{"formula": "Ca2LaPaSe6", "sg": "R3", "xc": "r2SCAN+rVV10 shifted to the HSE06 gap", "direct absorption onset at α = 1 μm⁻¹ [eV]": 2.93, "calculated absorption edge offset above Eg [eV]": 0.07, "direct absorption onset at α = 10 μm⁻¹ [eV]": 3.11, "direct absorption coefficient at 589 nm [per μm]": 0.00, "photovoltaic efficiency limit of a 0.5 μm film from direct optical transitions [%]": 5.2}